First-principles data

tetragonal Ir6Sr2NaKSi6 (No. 99) | r²SCAN+rVV10 | Wulff-shape surface energy Σγ_hkl A_hkl/ΣA_hkl: 0.57 J/m² | Wulff area ratio A_{hkl}/A_total for the dominant form: 76 % | flatness of the crystal's equilibrium form: 6.21 | crystal elongation from the Wulff construction: 1 | sphericity of the equilibrium crystal shape: 0.56 | formation energy E_f of 5 nm NPs: -0.622 eV atom⁻¹
GaSn2Br5 (Cmcm), (110) surface | r2SCAN | surface formation energy: 0.07 J/m²
monoclinic cobalt osmium arsenide CoOs3As8 (No. 10) | r2SCAN | total magnetic moment per atom: 0.00 μB/atom
Ni21Cd5In9Sb7 (P-6) | r2SCAN | modulus of rigidity: 54 GPa | modulus of elasticity in tension: 141 GPa
rhombohedral radium phosphide Ra2P (No. 166) | r²SCAN+D4 | bulk modulus: 12 GPa
orthorhombic Cu3Ac2Sr4Ba6O6N6 (No. 71) | r2SCAN | formation energy per atom: -1.65 eV atom⁻¹
Fe2Cr3O12 (P-1) | r²SCAN+U | modulus of rigidity: 33 GPa | modulus of elasticity in tension: 84 GPa
tetragonal La4Ge2N (No. 139) | r2SCAN | total magnetic moment per atom: 0.00 μB/atom
NiAlCrGeO6 (R3) | r²SCAN+U | mass per unit volume: 5.46 g/cm3
Cs2K5SbTe2 (I4/mmm) | DD-r²SCANH with spin-orbit coupling | DD-r²SCANH direct–fundamental gap difference Eg,dir − Eg: 0.00 eV
(001)-oriented triclinic Mg16Sb8N23F surface (No. 1) | r2SCAN (remark: may be polar) | surface formation energy: 1.46 J/m²
tetragonal barium tantalum oxide Ba3Ta4O12 (No. 123) | r2SCAN | mean atomic volume: 13.8 Å³/atom
orthorhombic lanthanum scandium selenide LaScSe3 (No. 62) | HSE06 | total magnetic moment per atom: 0.00 μB/atom
orthorhombic La2Ir3Al9 intermetallic (No. 63) | r²SCAN, from the Fermi surface | directionally averaged Drude plasma energy: 2.95 eV
(20-1)-oriented monoclinic vanadium oxide V3O surface (No. 12) | r2SCAN | electron work function: 3.61 eV
orthorhombic KBaO2H (No. 63) | HSE06 | theoretical band gap Eg: 3.78 eV
Mg3HgTe4 (I-42m) | G₀W₀@r²SCAN (with r²SCAN's spin-orbit coupling added) | theoretical direct QP gap (G₀W₀+SOC): 2.58 eV | theoretical energy of the minimum direct gap above Eg in G₀W₀ with SO coupling: 0.00 eV
rhombohedral CrB6O12 (No. 148) | r²SCAN+rVV10 | total magnetic moment per atom: 0.00 μB/atom
Ga13As5O32 (P-1) | HSE06 | theoretical minimum direct energy gap: 3.40 eV | theoretical Eg (with SOC): 3.40 eV
triclinic LiGeSeS (No. 1) | r²SCAN+D4 | mass per unit volume: 3.56 g/cm3 | E_hull (compound itself excluded from the hull): 22 meV per atom
tetragonal Rh6PdHg3Ga6 intermetallic (No. 123) | r2SCAN | mean atomic volume: 15.5 Å³/atom
monoclinic IrPd8Au3Sn12 intermetallic (No. 10), (031) surface | r2SCAN | surface formation energy: 0.89 J/m²
IrSiTe (P21/c) | r²SCAN+rVV10 | mass per unit volume: 10.00 g/cm3 | E_hull (compound itself excluded from the hull): -47 meV per atom | cohesive energy (E_coh): 5.52 eV atom⁻¹
TiF6 (C2/m) | r²SCAN+rVV10 | mass per unit volume: 3.10 g/cm3 | cohesive energy (E_coh): 3.84 eV atom⁻¹
(001)-oriented tetragonal ruthenium aluminum silicide Ru2Al2Si surface (No. 107) | learned potential, on a structure that it relaxed and DFT didn't | E_ads of CO (MLIP energy and geometry, no DFT relaxation): -0.90 eV
orthorhombic Zn2SiS4 (No. 62) | HSE06+D3 | theoretical band gap Eg: 3.84 eV
tetragonal Zn2Al intermetallic (No. 129) | r2SCAN | mass per unit volume: 5.86 g/cm3 | E_hull (compound itself excluded from the hull): 22 meV per atom | cohesive energy (E_coh): 2.15 eV atom⁻¹ | Fermi-level density of states: 0.29 per eV per atom
rhombohedral magnesium vanadium boride Mg2V5B12 (No. 166) | r2SCAN | mass per unit volume: 4.35 g/cm3 | cohesive energy (E_coh): 5.94 eV atom⁻¹ | Fermi-level density of states: 0.363 per eV per atom
Ni2RuWRe2O11F (P-1) | r2SCAN | site magnetic moment (max.): 1.59 μ_B | μ_0M_s: 0.00 T | energy of the lowest non-ferromagnetic order relative to the ferromagnetic state: -11 meV per magnetic atom
rhombohedral Zn3N2 (zinc nitride) (No. 166) | r2SCAN | theoretical band gap Eg: 0.06 eV; vs experimental value: Zn3N2 (anti-bixbyite, Ia-3): optical gap 1.49 eV (direct; sputtered polycrystalline film with about 5 at.% oxygen, Tauc plot)
RaB2O4 (Pbcn), (001) surface | r²SCAN+rVV10 | ionization energy: 5.50 eV
Co3Ni (Pm-3n) | r2SCAN | mass per unit volume: 9.02 g/cm3 | E_hull (compound itself excluded from the hull): 108 meV per atom | cohesive energy (E_coh): 4.62 eV atom⁻¹ | Fermi-level density of states: 1.02 per eV per atom